Simulation summary

α-quartz silicon(IV) oxide (#154), complex formed by Al at the Si position and F at the O position, charge +1, spin 1/2, about C1 symmetry, nucleus: Si with 4 O at 1.59 to 1.65 Å, 1.65 Å from the atom with the most spin by hybrid DFT (HSE06) (remark: HSE06, which gave the structure, may spread the hole too far; the isotropic part lacks core polarization) -> isotropic hyperfine constant a(²⁹Si) 21.0 MHz, anisotropic ²⁹Si hyperfine constant b (A∥ = a + 2b) -0.48 MHz
4H-carborundum (#186), Ni at the Si position, polytype 4H, Si h-site, defect charge -1, spin 2S = 3 by DFT-PBEsol (remark: its small supercell probably lowers the symmetry; from a small supercell, whose images affect the defect strongly) -> on-site IFC of Ni (softest axis) 13.3 eV/Å², intermediate principal value of the onsite force-constant tensor Φii of the nickel atom 13.4 eV/Å², on-site IFC of Ni (stiffest axis) 14.0 eV/Å²
hydroxylated m-HfO2(-111) with terminal and bridging OH coverages of 2.3 and 2.3 nm⁻², surface O atom (bonded to Hf, and to Hf of the adsorbate; 0.1 Å above the adsorbate-free surface's top heavy atom) beside the adsorbed product of the step O-H* + O-HfCl3* → (O)2HfCl2* + HCl (earlier: HfCl4 binds at O-H and loses Cl as HCl), θ = 0.76 nm⁻² by r2SCAN ΔSCF on r2SCAN+rVV10 geometries (remark: its lab check passed, but had no case like this; the product may have lower forms) -> O 1s core-electron binding energy (CEBE) from the adsorbate-free substrate's vacuum level on a scale anchored to one measured line 535.09 eV, O 1s BE shift from the substrate signal -0.11 eV, initial-state term of ΔEB(O 1s) relative to the substrate line -0.28 eV, ΔBE_final(O 1s) vs. substrate peak 0.17 eV
InGaZnO4 in the amorphous phase, O atom (neighbours Ga at 1.85 Å (which has 4 O), Ga at 1.88 Å (5 O), In at 2.27 Å (4 O); 2.61 Å from the defect) at an O vacancy (charge +1; the missing O was bonded to 2 In, 1 Ga and 1 Zn; nearest metals In at 2.0 Å, Zn at 2.2 Å, Ga at 2.3 Å, In at 2.8 Å and Zn at 3.2 Å) by HSE06 on r2SCAN geometries (remark: not checked against measurements; a learned potential made the glass; it may ionize in a larger cell; this form is never the stable one in HSE06) -> A_iso(¹⁷O) -86.0 MHz, smallest-magnitude principal value of the ¹⁷O hyperfine tensor -79.3 MHz, principal ¹⁷O HFCC (middle in magnitude) -79.7 MHz, ¹⁷O hyperfine principal value (largest in magnitude) -99.1 MHz
diamond-cubic germanium, complex formed by a substitutional B dopant and the O interstitial, at the measured lattice, charge -1, atom: Ge with 1 O at 1.79 Å and 3 Ge at 2.43 Å, 1.8 Å from the defect by PBEsol ΔSCF on r2SCAN geometries (remark: such values missed their lab check; one k-point can split like atoms by about 0.3 eV; it made Ge-O's shifts about four times too small) -> Ge 2p core-level shift relative to the perfect crystal 0.15 eV
elementary step CH2C(C)CH* + O* → CHC(C)CH* + OH* on Mo(111) by harmonic transition-state theory on r2SCAN+rVV10//rev-vdW-DF2 (remark: the same calculation in rev-vdW-DF2 missed its lab check on barriers) -> log10 of the forward rate constant in site⁻¹ s⁻¹ at 200 °C and unit coverages -3.9, log10 of the forward rate constant in site⁻¹ s⁻¹ at 300 °C and unit coverages -1.0, log10 of the forward rate constant in site⁻¹ s⁻¹ at 400 °C and unit coverages 1.1, log10 of the reverse rate constant in s⁻¹ at 300 °C, per site at unit coverages 2.6
gaseous Mo(N2), name: (dinitrogen)molybdenum by ωB97M-V without VV10//ωB97X-D3(BJ) -> dipole moment 0.23 D
the gas-phase dissociative electron attachment e⁻ + TiHCl2 → TiHCl + Cl⁻ by ωB97M-V//ωB97X-D3(BJ) (remark: not checked against measurements) -> thermochemical threshold Eth(0 K) 0.99 eV
wurtzite AlN (P63mc), Ga on Al's site next to O on N's site, in its lowest form at each charge by DFT (r2SCAN) (remark: not checked against measurements) -> minimum principal component of the elastic dipole tensor, charge state -1, Fermi level at the valence band maximum (positive for expansion) 2.6 eV, middle of the three eigenvalues of the elastic dipole P, charge state q = -1, Fermi level pinned at the VBM, P > 0 for expansion 8.5 eV, highest principal component of the elastic dipole tensor, P_max (charge state -1, Fermi level at the valence band maximum, positive for expansion of the host) 15.3 eV
gaseous Rh(SiH3)(CO)2, name: dicarbonyl(silyl)rhodium by binary-encounter-Bethe (BEB) theory on Hartree-Fock orbitals with an ωB97M-V threshold (remark: not checked against measurements; Hartree-Fock's electronic state may differ from DFT's) -> kiz (Maxwellian, Te = 2 eV) 5.5e-16 m³/s, kiz (Maxwellian, Te = 3 eV) 3.7e-15 m³/s, kiz (Maxwellian, Te = 5 eV) 2.1e-14 m³/s, kiz (Maxwellian, Te = 10 eV) 1e-13 m³/s
single V atom on freestanding pristine monolayer 1T-SnS2 by HSE06+rVV10 on r2SCAN+rVV10 geometries (remark: not checked against measurements; assumes that the spin changes freely) -> permeation barrier across the sheet, referenced to the landing site 2.45 eV, ΔE‡ for passage through the sheet from the most stable site 4.50 eV
clean (0001) surface of ruthenium, (cyclopentadienyl)tris(dimethylamido)hafnium adsorbed on a full inhibitor layer of ethanethiol (bound by EtSH → C2H5S* + ½ H2; 6.3 per nm²), less one molecule per cell,, 10 Pa gas pressure, 1.57 nm² cell by transition-state theory on rev-vdW-DF2//r2SCAN+rVV10 (remark: not checked against measurements; with estimated vibrations) -> base-10 logarithm of the equilibrium fractional coverage of the intact adsorbate at 250 °C, without reactions -10.4